Calculated properties

Formula, Case, Method, Remark, Result
gaseous CoF(NH2), name: amidofluorocobalt, ωB97M-V//ωB97X-D3(BJ), not checked against measurements, ionization energy without geometry relaxation 9.42 eV; vertical electron affinity 1.36 eV; electron affinity E(optimized neutral) − E(optimized anion) 1.47 eV; negative-ion vertical detachment energy 1.61 eV
amorphous HfO₂ with 6.7 OH/nm², "reaction MoO2Cl2 → MoO2Cl* + Cl* at a full inhibitor layer of (dimethylamino)trimethylsilane (bound by SiMe3(NMe2) + H* → SiC3H9* + C2H7N; 2.5 per nm²), less one molecule per cell,, 1.19 nm² cell, gas at 10 Pa", transition-state theory on HSE06-D3(BJ)//r2SCAN+rVV10, "not checked against measurements; from a constrained structure, not a true saddle; one patch of a glass that a learned potential made; the product can fall back, so it assumes a further step that takes 1 s; with estimated vibrations", "log10 of net reaction events per site per second at 250 °C, disregarding competing reactions 2.3; log10 of net reaction events per site per second at 400 °C, disregarding competing reactions 0.4; log10 of net reaction events per site per second at 550 °C, disregarding competing reactions -2.1"
amorphous SiO₂ structure of typical density obtained via bond-switching moves, "one N2 molecule, at one cell's bottleneck, in a ring of 7 Si and 7 O atoms, centred 2.38 Å from the nearest atom of the undisturbed glass, closest contact N to O 2.53 Å, at the transition state", r2SCAN+rVV10, the glass is a bond-switching model, "maximum guest harmonic frequency in the frozen-host approximation 2480 cm⁻¹; 2nd highest harmonic eigenfrequency of the guest with the glass immobilised 280 cm⁻¹; 3rd highest harmonic normal-mode frequency of the gas species with the glass network fixed 260 cm⁻¹; guest harm. vib. freq. (4th highest, glass fixed) 210 cm⁻¹; guest harm. vib. freq. (5th highest, glass fixed) 190 cm⁻¹"
gas-phase dissociative ionization e⁻ + Ti(vinyl)Cl3 → Ti(vinyl)Cl2 + Cl⁺ + 2 e⁻, -, r2SCAN-D4//ωB97X-D3(BJ), not checked against measurements, thermochemical reaction threshold ΔE(0 K) 17.29 eV
the reaction N(CH3)3* + O* → CH3N(CH2)CH3* + OH* on Ru(0001), -, r2SCAN+rVV10//rev-vdW-DF2, the same calculation in rev-vdW-DF2 missed its lab check, E_a relative to separately adsorbed reactants 1.58 eV
InGaZnO₄ (amorphous), "O atom (bonded to 2 In and 2 Zn; 3.60 Å from the defect) at interstitial H (charge -1; as a hydroxyl; nearest metals Ga at 2.7 Å, In at 2.8 Å, In at 2.8 Å, Zn at 2.9 Å and In at 2.9 Å)", HSE06 on r2SCAN geometries, "such values missed their lab check; a learned potential made the glass; it may ionize in a larger cell; metals trap two of the electrons, and in HSE06 such forms are almost never as stable as charge +1", ¹⁷O NMR quadrupolar coupling parameter C_Q 2.26 MHz
TiN(100) (clean surface), "reaction MoOF4 → MoOF3* + F* at a full inhibitor layer of butanethiol (bound by BuSH → C4H9S* + ½ H2; 5.6 per nm²), less one molecule per cell,, 1.78 nm² cell", optB88-vdW//r2SCAN+rVV10, "not checked against measurements; the inhibitors move aside, over an unknown barrier; the reference layer relaxed to a lower form", ΔE_r for forming the adsorbed products from the non-interacting reactants -1.99 eV
amorphous In-Zn oxide (In:Zn = 1:1), "In atom (neighbours O at 2.11, 2.16, 2.26, 2.30 and 2.38 Å; H at 1.86 Å; nearest metal Zn at 3.18 Å; 1.86 Å from the defect) at an O vacancy holding one H (charge +1; as H on metal; the missing O was bonded to 4 In; nearest metals In at 2.1 Å, In at 2.2 Å, In at 2.8 Å, Zn at 3.2 Å and In at 3.2 Å)", r2SCAN, "not checked against measurements; a learned potential made the glass; includes a lasting rearrangement of the glass; without the cell's charged background, about 0.2 eV higher per unit of positive charge; with the core hole its sign may differ", "In 1s binding energy shift in the initial-state approximation, relative to the In mean in the pristine film 0.06 eV; initial-state chemical shift of the In 1s XPS binding energy from the same atom's defect-free value -0.20 eV"